WMoS4 (space group R3m) was studied in r2SCAN+rVV10, where its effective mass of electrons equals 0.60 m_e. Within r²SCAN, monoclinic LiBO2 (lithium metaborate) (space group #14) ((001) plane strained biaxially by -1.5%) is found to have an effective mass of electrons of 0.63 m_e. Within PBEsol, rhombohedral In4GaAl2P7 (space group #160) (under uniaxial strain of -1% in the [0001] direction) is found to have an effective mass of electrons of 0.13 m_e. Within PBE, monoclinic LiBiHf2O6 (space group #12) ((001) plane strained biaxially by -1.6%) is found to have an effective mass of electrons of 1.54 m_e. AgLiSO4 (space group P63) was studied in r²SCAN, where its effective mass of electrons equals 0.61 m_e. Within RPBE, tetragonal LaScAl2O6 (space group #123) is found to have an effective mass of electrons of 0.87 m_e. Within WC, anatase titanium dioxide (pressure: 9 GPa) is found to have an effective mass of electrons of 0.51 m_e. In the lab, TiO2 (anatase, I41/amd) at ambient pressure shows an electron mass of 1 m_e (smallest effective mass, slightly oxygen-deficient). Li5SbO5 (space group C2/m) (-1.5% uniaxial strain along [001]) was studied in PBE, where its effective mass of electrons equals 0.53 m_e.